{"formula": "ScB2N3", "sg": "C2/m", "xc": "DFT (LDA)", "remark": "doubtful: the cells may differ in a second way, such as a distortion that only some of them made, so their differences needn't come from the stated change", "average electron effective mass [m0]": 0.97}
{"formula": "ScGaBN₃", "sg": "#156", "case": "on the lattice of GaAlBN3", "xc": "B3LYP", "calculated electronic band gap [eV]": 4.35}